First-principles data

r²SCAN gives NpK₃F₈ (space group I4/mmm) an electron density of states mass of 16 m_e, an effective density of conduction states at 300 K of 1.6e+21 per cm³, a distance to the next conduction band of its spin of 0.35 eV, a distance to the conduction bottom of the other spin of 1.33 eV, a hole density of states mass of 27 m_e and an effective density of valence states at 300 K of 3.6e+21 per cm³.
r2SCAN+U gives FeBi₃O₇ (space group P2₁) an electron density of states mass of 2.2 m_e, an effective density of conduction states at 300 K of 8.5e+19 per cm³, a distance to the next conduction band of its spin of 0.38 eV, a hole mass of 1.5 m_e, a hole density of states mass of 1.9 m_e and an effective density of valence states at 300 K of 6.6e+19 per cm³.
r2SCAN+rVV10 gives NpNa₂GeTe₄ (space group P2/m) an electron density of states mass of 11 m_e, an effective density of conduction states at 300 K of 8.9e+20 per cm³, a distance to the next conduction band of its spin of 0.00 eV, a hole mass of 0.70 m_e, a hole density of states mass of 1.7 m_e and an effective density of valence states at 300 K of 5.4e+19 per cm³.
r2SCAN+rVV10 gives C₃₅H₃₃NO₄S (space group P1) an electron density of states mass of 13 m_e, an effective density of conduction states at 300 K of 1.2e+21 per cm³, a distance to the next conduction band of 0.77 eV, a hole mass of 9.2 m_e, a hole density of states mass of 6.0 m_e and an effective density of valence states at 300 K of 3.7e+20 per cm³.